Simulation summary

DFT (r2SCAN) predicts that Sc3Ni2Ag3 in P-62m, no. 189 has a field gradient Vzz (Sc) of 1.98 ×10²¹ V/m², a field gradient's asymmetry (Sc) of 0.31, a quadrupole coupling size (Sc) of 10.5 MHz, a highest NQR line (Sc) of 2.23 MHz, a field gradient Vzz (Ni) of 5.02 ×10²¹ V/m² and a field gradient's asymmetry (Ni) of 0.00.

r2SCAN+U gives MgMnO(AsO4) in P212121, no. 19 a field gradient Vzz (Mg) of -3.42 ×10²¹ V/m², a field gradient's asymmetry (Mg) of 0.79, a quadrupole coupling size (Mg) of 16.5 MHz, a highest NQR line (Mg) of 4.51 MHz, a field gradient Vzz (Mn) of 1.36 ×10²¹ V/m² and a field gradient's asymmetry (Mn) of 0.84.

DFT (r2SCAN) predicts that GaZr2(PO4)3 in R-3c, no. 167 has a field gradient Vzz (Ga) of -2.35 ×10²¹ V/m², a field gradient's asymmetry (Ga) of 0.00, a quadrupole coupling size (Ga) of 9.74 MHz, a highest NQR line (Ga) of 4.87 MHz, a field gradient Vzz (Zr) of -1.77 ×10²¹ V/m² and a field gradient's asymmetry (Zr) of 0.00.

DFT (r2SCAN) gives CaMg5 in Cmmm, no. 65 a field gradient Vzz (Ca) of 0.29 ×10²¹ V/m², a field gradient's asymmetry (Ca) of 0.33, a quadrupole coupling size (Ca) of 0.290 MHz and a highest NQR line (Ca) of 0.061 MHz.

DFT (r2SCAN) predicts that La2Rh3AlSi4 in P-4m2 has a field gradient Vzz (La) of 5.80 ×10²¹ V/m², a field gradient's asymmetry (La) of 0.54, a quadrupole coupling size (La) of 28.9 MHz, a highest NQR line (La) of 6.00 MHz, a field gradient Vzz (Al) of -1.34 ×10²¹ V/m² and a field gradient's asymmetry (Al) of 0.00.

DFT (r2SCAN) gives Eu3BiV4O16 in C222, no. 21 a field gradient Vzz (Bi) of 7.56 ×10²¹ V/m², a field gradient's asymmetry (Bi) of 0.00, a quadrupole coupling size (Bi) of 77.1 MHz and a highest NQR line (Bi) of 12.8 MHz.

r2SCAN+rVV10 predicts that C4H4KN3O5 in P21/c, no. 14 has a field gradient Vzz (K) of -1.34 ×10²¹ V/m², a field gradient's asymmetry (K) of 0.93, a quadrupole coupling size (K) of 1.96 MHz and a highest NQR line (K) of 1.11 MHz.

DFT (r2SCAN) predicts that La4SiN2 in Cmcm has a field gradient Vzz (Si) of 1.52 ×10²¹ V/m², a field gradient's asymmetry (Si) of 0.72, a field gradient Vzz (N) of -1.35 ×10²¹ V/m², a field gradient's asymmetry (N) of 0.02, a quadrupole coupling size (N) of 0.669 MHz and a highest NQR line (N) of 0.505 MHz.

r2SCAN+rVV10 gives Y4BBr6 in C2/c, no. 15 a field gradient Vzz (B) of -0.12 ×10²¹ V/m², a field gradient's asymmetry (B) of 0.98, a quadrupole coupling size (B) of 0.119 MHz and a highest NQR line (B) of 0.068 MHz.

r2SCAN+rVV10 predicts that Na4ScPa3Te8 in R-3m has a field gradient Vzz (Sc) of -0.60 ×10²¹ V/m², a field gradient's asymmetry (Sc) of 0.00, a quadrupole coupling size (Sc) of 3.17 MHz and a highest NQR line (Sc) of 0.680 MHz.

r2SCAN+rVV10 predicts that SiAs4Se8 in F-43m has a field gradient Vzz (Si) of 0.00 ×10²¹ V/m², a field gradient Vzz (As) of -5.02 ×10²¹ V/m², a field gradient's asymmetry (As) of 0.00, a quadrupole coupling size (As) of 37.8 MHz and a highest NQR line (As) of 18.9 MHz.

r2SCAN+rVV10 gives BaY2Se4 in Cmcm a field gradient Vzz (Ba) of 7.29 ×10²¹ V/m², a field gradient's asymmetry (Ba) of 0.08, a quadrupole coupling size (Ba) of 41.6 MHz, a highest NQR line (Ba) of 20.8 MHz, a field gradient Vzz (Y) of -4.96 ×10²¹ V/m² and a field gradient's asymmetry (Y) of 0.36.